Computed values

Y3Rh [Cmcm, orthorhombic] was studied in r2SCAN meta-GGA, where its μ_0M_s equals 0.079 T and its spin polarization of the density of states at the Fermi level equals 27 %.